Compound & System & Method & Remark & Reaction entropy ΔS$_r$ (298 K, 1 bar) [J/(mol K)] & ZPE correction to ΔH$_{rxn}$ [kJ/mol] \\
\hline
oxidative addition reaction Ru(CH$_2$CHCHCH$_2$)(CO)$_2$ + CH$_3$OH → RuH(CH$_2$CHCHCH$_2$)(CH$_3$O)(CO)$_2$ in the gas phase & - & ωB97X-D3(BJ) & a species has a lower, rearranged form & -169.1 & -1.0 \\
gas-phase protolysis Ni(acac)2 + CH3CH(CH3)OH → Ni(CH3CH(CH3)O)(acac) + Hacac & Hacac: acetylacetone (enol), acac: acetylacetonate & ωB97X-D3(BJ) & a ground state's spin is unsure & 10.6 & 0.6 \\